Simulation summary

According to PBE, hexagonal cadmium selenide(112̄0) (4.3 Å thick layer) has an ionization energy of 5.86 eV. When CdSe (wurtzite, P63mc) is measured, the ionisation energy is 6.5 eV.
At the LDA level, Mn1 Pt1 Sb1(110) (F4̄3m, No. 216) (6.6 Å thick layer) shows a highest spin moment of any atom of 3.919 μ_B.
According to PBEsol, Pb1 Se1 Sn1 Te1 (R3m, No. 160) has a formation energy of -0.40 eV/atom.
At the MACE-MPA-0+D3(BJ) (machine-learned potential) level, a neutral Pb-on-Bi antisite (site 2 of 2) in PbBi2ZrO6 (R3) (30-atom cell, from the pure elements) shows an E_f of 0.12 eV.
According to PBEsol, the neutral titanium vacancy in Hf1 N2 Ti1 (P4/mmm, No. 123) (32-atom supercell, elemental reference states) (remark: doubtful: it includes the strain energy of another functional's geometry) has an E_f of 3.00 eV.
According to MACE-MPA-0 (machine-learned potential), zinc incorporated on the aluminum sublattice (site 1 of 3) in Al1 In1 N2 (Cm, No. 8) (on 1 of 9 sublattice sites) has a substitutional energy of 3.24 eV.
At the PBE level, zirconium monogermanide(001) (Fm3̄m, No. 225) (16.2 Å thick layer) shows an average DOS within approximately ±0.2 eV of the Fermi level of 0.210 states/eV per atom.
At the LDA level, neutral antisite aluminum on the indium sublattice (site 2 of 2) in Al1 Ga2 In2 N5 (R3m, No. 160) (40-atom supercell, elemental reference states) shows an E_f of -2.76 eV.
According to rigid-ion Morse (force field), Li2 O6 Si2 Zn1 (P2, No. 3) has a max. Γ phonon freq. (computed cell) of 1043 cm^-1.
At the PBE level, Ba2 Hf4 O12 Pb1 Sn1 (Pmm2, No. 25) (remark: doubtful) shows a mean nearest-neighbour distance of Pb of 2.391 Å.
At the PBE level, rock-salt niobium carbide(110) (Fm3̄m, No. 225) (14.3 Å thick layer) shows an average nearest-neighbor distance ⟨dNN⟩ of 2.188 Å, a slab thickness d between the centres of the outermost atoms of 12.67 Å and a minimum interatomic distance of 2.086 Å.
According to PBEsol, Ba2 O6 Te1 Zn1 (Fm3̄m, No. 225) has a longitudinal wave speed cL in a polycrystal of 5.537 km s⁻¹, an isotropic aggregate VS of 2.976 km s⁻¹ and a ΘD (elastic) of 416.9 K.
At the LDA level, a (100) slab of Ge1 Hf1 Si3 Ti1 (around 9 Å in thickness, indices relative to the ordered structure's axes) shows a vacuum work function of 4.31 eV.
According to r2SCAN+rVV10, Si8 V1 W3(010) (Immm, No. 71) (11.8 Å thick layer) has an average DOS within approximately ±0.2 eV of the Fermi level of 0.503 states/eV per atom.
According to rev-vdW-DF2, a 2D sheet of orthorhombic germanium monosulfide (Pnma, No. 62) (thickness of 2 layers) has an energy of cleavage of 0.52 J/m^2.
At the PBE level, Sn2Si3C4Ge (P1) shows a hole conductivity effective mass (directional harmonic mean) of 0.348 m_0 and a ΔH_mix relative to Si₅C₄Ge (I4̄) and Sn₅C₄Ge (I4̄) of 42.78 meV per atom.
According to LDA, omega-phase hafnium(0001) (16.2 Å thick layer) has an average DOS within approximately ±0.2 eV of the Fermi level of 0.769 states/eV per atom.
According to revPBE, Co2 Fe1(112̄0) (P3̄m1, No. 164) (6.2 Å thick layer) has a vacuum work function of 4.16 eV.
At the MACE-MPA-0 (machine-learned potential) level, chlorine incorporated on the sulfur sublattice (next to 3 Zr) in S4 V1 Zr1 (P6̄m2, No. 187) (+1% biaxial strain in the (0001) plane, 1/16 doping) (remark: doubtful: it includes the strain energy of another functional's geometry) shows a substitutional energy of -0.90 eV.
According to PBE+D3(BJ), silicon incorporated on the aluminum sublattice (site 2 of 3) in Al3 In1 O6 (R3, No. 146) (on 1 of 12 sublattice sites) has a computed widest band gap in the vicinity of the Fermi level of 3.485 eV and a computed energy separation between the highest filled and lowest empty states of 0.000 eV.
According to PBE, Lu8 Te1 (P6̄2m, No. 189) has a formation energy of -0.27 eV/atom.
At the rVV10 level, antimony incorporated on the selenium sublattice (site 1 of 6) in Nb1 Pd1 Se6 Ta1 (Cm, No. 8) (on 1 of 30 sublattice sites) shows an average DOS within approximately ±0.4 eV of the Fermi level of 0.279 states/eV per atom.
According to PET-OMAD-S (machine-learned potential), Br4 Ca4 Si1 (P4̄3m, No. 215) has a volume per atom of 34.4 Å^3/atom.
According to LDA, Al3 As3 Ga1 Sb1(010) (Cm, No. 8) (6.1 Å thick layer) has an average nearest-neighbor distance ⟨dNN⟩ of 2.455 Å, a slab thickness d between the centres of the outermost atoms of 4.827 Å and a minimum interatomic distance of 2.398 Å.
At the PBEsol level, phosphorus incorporated on the silicon sublattice in Ge5 Si1 (P3m1, No. 156) (on 1 of 4 sublattice sites) shows a computed energy separation between the highest filled and lowest empty states of 0.000 eV.
At the LDA level, Ag1 Te2 Y1(100) (P4̄2₁m, No. 113) (6.9 Å thick layer) shows a conduction band minimum below the vacuum level of 4.06 eV.
According to SevenNet-0 (machine-learned potential), Al1 Ga1 Sb2(112̄0) (R3m, No. 160) (6.5 Å thick layer) has a specific surface energy of 0.40 J/m^2.
At the LDA level, indium incorporated on the silicon sublattice in Ge1 Si1 W1 (I4mm, No. 107) (on 1 of 9 sublattice sites) (remark: doubtful: it includes the strain energy of another functional's geometry) shows a substitutional energy of 1.83 eV.
At the rev-vdW-DF2 level, Al substituting for Sn (next to 3 Ge and 1 Si) in Sn2SiGe3 (P3m1) (1 in 8) shows an average DOS within approximately ±0.4 eV of the Fermi level of 0.154 states/eV per atom.
At the PBE level, C2 Hf1 Nb1(101̄0) (R3̄m, No. 166) (3.7 Å thick layer) shows a vacuum work function of 3.26 eV.
According to LDA, Al2 As3 Ga2 In4 Sb5 (Pm, No. 6) has a ΔH_mix relative to In₂GaAlAs₄ (R3m) and In₂GaAlSb₄ (R3m) of 26.10 meV per atom.
At the HSE06@PBE level, Hg1 S2 Zn1(112̄0) (P3m1, No. 156) (7.9 Å thick layer) shows a computed smallest direct gap of 2.513 eV.